Within r2SCAN+U, the (101) facet of orthorhombic calcium manganese oxide (CaMnO3) [Pnma] (remark: may be polar) is found to have a specific surface energy of 1.46 J/m^2. Within r²SCAN, the (201) facet of orthorhombic NaAu2Ga intermetallic [Pnma] is found to have a specific surface energy of 0.62 J/m^2. Within r²SCAN, the (20-21) surface of UCoSn [P-62m] is found to have a specific surface energy of 1.21 J/m^2. The (110) facet of monoclinic Li3ZnAl2 intermetallic [P2_1/m] was studied in r²SCAN, where its specific surface energy equals 0.82 J/m^2. Within r²SCAN, the (301) facet of tetragonal Nb2Co intermetallic [I4/mcm] (ISPIN = 1) is found to have a specific surface energy of 2.79 J/m^2. Within r²SCAN, the (331) facet of cubic Rb2GeF6 [Fm-3m] is found to have a specific surface energy of 0.18 J/m^2. The (110) facet of cubic gold antimonide (AuSb) [Fm-3m] was studied in r2SCAN+rVV10, where its specific surface energy equals 0.85 J/m^2. The (211) surface of Nb2CuSi2 [P4/mbm] was studied in r²SCAN, where its specific surface energy equals 1.76 J/m^2.